| Crystal | System | Theory | Shortest Rh-Rh bond distance [Å] | Largest bonded Rh–Rh distance [Å] | Rh–F bond length to the adsorbate [Å] |
|---|---|---|---|---|---|
| bare Rh(111) | surface Rh atom (bonded to 9 Rh, and to F of the adsorbate; 0.1 Å above the adsorbate-free surface's top heavy atom; one of 4 alike) beside intact adsorbed MoF6, coverage 1.01 per nm² | r2SCAN+rVV10 | 2.66 | 2.72 | 2.21 |